compound; system; theory; remark; result
hexagonal MoSi2(10-11), Si-terminated, with one Si at 4.5 Å depth replaced by Ir; -; r²SCAN+rVV10 on rescaled rev-vdW-DF2 geometries; the same calculation in rev-vdW-DF2 missed its lab check on pure metals; ΔE_sub (Ir from Ir(s), Si to Si(s)) 1.93 eV
Ir substituting for one Si atom at a depth of 5.0 Å in Ni/Si-terminated NiSi(010); crystal axes b, a, c in order of increasing length; rev-vdW-DF2; this method missed its lab check on pure metals; ΔE_sub (Ir from Ir(s), Si to Si(s)) 2.37 eV
Pt on Ti's site in amorphous Ti38B25N37; mean over sites; PBEsol on r²SCAN geometries; "not checked against measurements; a learned potential made the glass"; formation energy of the substitutional atom, bulk Pt and Ti references 3.11 eV
Bi_Ni substitutional defect in amorphous Ni50Zr50; sample mean, one value per site; PBEsol on r²SCAN geometries; "not checked against measurements; a learned potential made the glass; only 2 sites gave a value"; formation energy of the substitutional atom, bulk Bi and Ni references 0.96 eV
Nb_Co in the outermost plane of the ferromagnetic Co(0001) surface; -; BEEF-vdW on rescaled rev-vdW-DF2 geometries; the same calculation in rev-vdW-DF2 missed its lab check on pure metals; "Nb-on-Co substitutional formation energy E_form with chemical potentials from the elemental solids (Co ferromagnetic) 0.23 eV; impurity segregation energy, E(this site) − E(same site type 4.0 Å deep) -0.08 eV"
substitutional H on one Al site 5.4 Å below the Al-terminated Al3Ti(110) surface; including vacancy formation, with H sitting at the side of the vacancy; r²SCAN+rVV10 on rescaled rev-vdW-DF2 geometries; the same calculation in rev-vdW-DF2 missed its lab check on pure metals; replacement energy of Al by H, with ½ H2(g) as the H source and solid Al as the Al reservoir 2.32 eV
single In dopant replacing a host atom 2.5 Å under the Mo(111) surface; -; RPBE on rescaled rev-vdW-DF2 geometries; the same calculation in rev-vdW-DF2 missed its lab check on pure metals; "substitutional incorporation energy (In source: gaseous InH3 minus 3/2 H2, Mo sink: crystalline Mo) -0.04 eV; impurity segregation energy, E(this site) − E(same site type 5.2 Å deep) 0.11 eV"
substitutional H on one Si site 0.4 Å below the Si-terminated ZrSi2(021) surface; axes c < a < b, H sits at the side of the vacancy, whose formation is included; rev-vdW-DF2; this method missed its lab check on pure metals; "replacement energy of Si by H, with ½ H2(g) as the H source and solid Si as the Si reservoir 0.63 eV; impurity segregation energy, E(this site) − E(same site type 5.3 Å deep) -1.56 eV"